Simulation summary

Compound; Symmetry; System; Method; Remark; Electron affinity (EA) [eV]
potassium metathioborate; R3̄c, #167; (112̄0) surface plane, 7.8 Å slab; HSE12s; -; 0.88
ordered GaTe₀.₅S₀.₅; C2/m, #12; atomically thin sheet, layer count 1; rVV10; -; 4.56
TlMnCl3; Pnma; (010) surface, 7.5 Å film; r2SCAN; -; 3.06
Ga2SiS; I-42d; (110) surface, 11.7 Å film; r2SCAN; -; 4.10
Zn₅S₂SeTe₂; Cm, #8; (010) surface plane, 8.1 Å slab; PBEsol; -; 3.52
In₃Ga₂As₃Sb₂; Imm2, #44; (100) surface plane, 8.6 Å slab; SOGGA; -; 3.95
ordered MgSe₀.₅Te₀.₅; I4̄2d, #122; (110) surface plane, 13.1 Å slab; HISS; -; 3.05
MoSSe; Pmma, #51; atomically thin sheet, layer count 1; r²SCAN+D3(BJ); -; 4.15
ZnHfN₂ (zinc hafnium nitride); P3m1, #156; (112̄0) surface plane, 6.5 Å slab; r²SCAN+rVV10; -; 2.19
KMnVF6; P312; (11-20) surface, 8.2 Å film; r2SCAN; -; 4.25
CaS₂O₆; R3, #146; atomically thin sheet, 2 layers thick; r²SCAN+D3(BJ); doubtful; 2.18
Y3ScC2Se2; P3m1; (11-20) surface, 7.3 Å film; PBEsol; -; 2.69
Zn₃S₂Te; Imm2, #44; (100) surface plane, 9.9 Å slab; HSEsol; -; 3.31
Sr₃CoC₃N₃; P6₃/m, #176; (0001) surface plane, 10.7 Å slab; GAM; -; 2.16
Cd4ZnTe5; Cm; (010) surface, 4.5 Å film; PBEsol; -; 3.32
FeSeS; P2₁/c, #14; (010) surface plane, 11.0 Å slab; r²SCAN+rVV10; -; 4.85
Bi₂Sb₂S₃Te₃; -; neutral V_S defect (next to 1 Bi and 2 Sb) in a sheet, supercell of 20 atoms; PBEsol; doubtful; 4.44
In2Al3P3Sb2; R3m; (11-20) surface, 8.3 Å film; PBEsol; -; 4.19
indium monosulfide; -; atomically thin sheet; optB86b-vdW; -; 4.79
YZnAsO; R3̄m, #166; (112̄0) surface plane, 7.8 Å slab; HISS; -; 2.57
SbAsTe₃; Pnma, #62; atomically thin sheet, 3 layers thick; PBEsol+D3; -; 4.00
Ga2SeS; P-3m1; sheet, 1 layer; PBEsol+D3(BJ); doubtful; 3.55
Pb4Cd2Se5Te; P-3m1; (10-10) surface, 3.7 Å film; LAK; -; 3.72
Ga5P3Sb2; Imm2; (100) surface, 8.1 Å film; r2SCAN; -; 3.97